DFT results

We ran LAK ΔSCF on r2SCAN geometries on an O atom (neighbours Ga at 1.86 Å (which has 3 O), Zn at 1.95 Å (4 O), In at 2.16 Å (5 O); 2.8 Å from the defect) at an O vacancy holding two H (charge 0; as two H on metals; the missing O was bonded to 2 In, 1 Ga and 1 Zn; nearest metals Zn at 2.0 Å, Ga at 2.4 Å, In at 2.5 Å, In at 2.5 Å and Ga at 3.3 Å) in low-density non-crystalline InGaZnO4 (mass density 4.75 g/cm³) (remark: not checked against measurements; a learned potential made the glass) and found that its O 1s core-level shift (CLS) from the mean O binding energy in the pristine film is 0.04 eV. We ran B2GP-PLYP-D3(BJ)//ωB97X-D3(BJ) on electron-impact ion-pair formation from gas-phase InBrI giving InI⁺ and Br⁻ (remark: not checked against measurements) and found that its thermochemical threshold at 0 K is 7.01 eV.